crystal  space group  system  theory  result
Ti2ZrN3  I4/mmm, No. 139  +2% equibiaxial strain in (001), other strain components zero  DFT-PBEsol  density of states within about 0.2 eV of the Fermi level 0.400 states/eV per atom; energy relative to the unstrained cell 17.22 meV/atom; mean in-plane stress, positive in tension 12.71 GPa
MoReLi2O6  R-3, No. 148  -  PBE+U  density of states within about 0.2 eV of the Fermi level 0.450 states/eV per atom
KCrBr3  Pm-3m  -  DFT-PBEsol  density of states within about 0.2 eV of the Fermi level 0.154 states/eV per atom; spin polarisation near the Fermi level 100 %; largest spin moment on one atom 3.647 μB
AlCu3  Pmmm, No. 47  -  DFT-PBEsol  density of states within about 0.2 eV of the Fermi level 0.283 states/eV per atom; mean Fermi velocity 10.15 10⁵ m/s